Task: estimate the kinetic Monte Carlo on the mean of r2SCAN and BEEF-vdW result for oxygen on Zr(0001), after 3 L of O2 at 350 K.
Answer: coverage of adsorbed oxygen 0.32 ML